[harmonic transition-state theory on RPBE//rev-vdW-DF2] the reaction BH2N(C(CH3)(NCH3))(CH3)* → Me-amd* + BH2* on Ru(10-11), Me-amd: N,N'-dimethylacetamidinate: log10 of the reaction probability per collision from the gas (300 °C) = -1.2